DFT results

At the MACE-MPA-0 (machine-learned potential) level, HfTi5Fe4Cu2 in I4/mmm (remark: without LO-TO splitting) shows a highest-frequency Γ mode without LO–TO splitting of 268 cm^-1.

At the EAM (force field) level, tetragonal AlW4Mo5 in No. 123 (remark: without LO-TO splitting) shows a highest-frequency Γ mode without LO–TO splitting of 273 cm^-1.

At the PET-OMat-S (machine-learned potential) level, TiMoSi2C4 in P3m1 (remark: without LO-TO splitting) shows a highest-frequency Γ mode without LO–TO splitting of 828 cm^-1.

According to r²SCAN+D3(BJ), Hf3Se2Te4 in P-3m1 (remark: without LO-TO splitting) has a highest-frequency Γ mode without LO–TO splitting of 209 cm^-1.